Hf0.5Zr0.5O2 + 3.12 at.% Sr (cation basis), orthorhombic Pbca, antipolar, with 1.56% of O sites empty to balance the dopant charge, in-plane lattice fixed to the polar phase's (001) plane at +3% biaxial strain, most stable orientation of this phase, one Zr16Hf15SrO63 special quasirandom structure
functional: r2SCAN+rVV10
effective coordination number of strontium: 6.3
mean Sr bond length: 2.496 Å
effective coordination number of hafnium: 6.6
mean Hf bond length: 2.145 Å
effective coordination number of zirconium: 6.6
mean Zr bond length: 2.164 Å